LAK on r²SCAN geometries run on amorphous InGaZnO4 (a-InGaZnO4), O atom (bonded to 2 Ga and 1 Zn; to 2 Ga and 2 Zn without the defect; 3.64 Å from the defect) at interstitial H (charge +1; as a hydroxyl; nearest metals Ga at 2.4 Å, Zn at 2.4 Å, Zn at 2.5 Å, Zn at 2.8 Å and Ga at 2.9 Å) (remark: such values missed their lab check; a learned potential made the glass) finished: ¹⁷O quadrupolar coupling constant C_Q = 4.64 MHz